crystal, system, method, remark, result
Ti substituting for Al at the coincidence interface of Al-terminated θ-CuAl2(001) with two sheets of graphene, "one solute atom per 1.08 nm², matched at 3:20 surface cells, rotated by 15°, graphene strained by 3.5% and -0.4%", r²SCAN+rVV10, "not checked against measurements; an idealized interface, with no sites tried inside the graphene", "EFS^seg, bulk CuAl2 substitutional site to CuAl2 fracture surface (negative if bound) 0.08 eV"
Co substituting for Al at the coincidence interface of Al-terminated θ-CuAl2(001) with Ti(0001), "one solute atom per 1.08 nm², matched at 3:15 surface cells, rotated by 15°, Ti strained by 0.1% and -3.6%", r²SCAN, "not checked against measurements; an idealized interface, with no sites tried inside the Ti; the partner has distorted; may depend strongly on the coverage; the host has moments that may be an artifact; the interface was relaxed in a higher electronic state; the conductor would break within itself first; the fracture surfaces are metastable", "surface segregation energy (bulk CuAl2 substitutional site → Ti fracture face, negative if segregation is favored) -0.01 eV"